{"formula": "Co2Ni2PdSi10", "sg": "Imm2", "xc": "DFT-PBEsol", "mean atomic volume [A^3/atom]": 13}
{"formula": "HfTaNbC3", "sg": "P3m1, no. 156", "case": "Si incorporated on the C sublattice (Si(C)) (site 5 of 6), 1/24 substitution", "xc": "DFT-r2SCAN", "DOS within ~0.4 eV of EF [states/eV per atom]": 0.322}
{"formula": "ordered Cd0.5Zn0.5Te", "sg": "P3m1, no. 156", "case": "neutral Te-on-Zn antisite defect (Te(Zn)), 36-atom cell, chemical potentials of the pure elements", "xc": "DFT (LDA)", "remark": "doubtful: it includes the strain energy of another functional's geometry", "formation energy E_f [eV]": 2.1}
{"formula": "TaNb2MoAs4", "sg": "P1", "xc": "DFT-r2SCAN", "crystallographic density Dx [g/cm^3]": 9.231, "nearest-neighbor distance averaged over all atoms [Å]": 2.592, "cell length a [Å]": 4.857, "unit-cell edge length b [Å]": 4.858, "unit-cell parameter c [Å]": 6.300, "mean bond length at the Mo site for 6-fold coordination [Å]": 2.598}
{"formula": "Hf3Ti5Ru2", "sg": "P1", "xc": "PET-MAD-S 1.6 (machine-learned potential)", "mean atomic volume [A^3/atom]": 18}
{"formula": "ordered Ge0.5Si0.5C", "sg": "Ama2, no. 40", "case": "(100)-oriented surface, 10.6-Å-thick slab", "xc": "DFT-r2SCAN", "nearest-neighbor distance averaged over all atoms [Å]": 1.711, "separation of the film's two opposite outermost atomic planes [Å]": 10.38, "minimum atomic pair distance r_min [Å]": 1.272}
{"formula": "TaNbMoMn", "sg": "P4mm, no. 99", "case": "(110)-oriented surface, 6.6-Å-thick slab", "xc": "r²SCAN+rVV10", "maximum local spin moment [μB]": 3.426}
{"formula": "eta-UO3", "case": "(100)-oriented surface, 13.0-Å-thick slab", "xc": "DFT-r2SCAN", "surface energy γ [J/m2]": 0.7}